Simulation summary

With r²SCAN+rVV10, we obtain for K2Ti2Sn2O7 (P-3m1) a magnetization M of 0.0 μB per atom.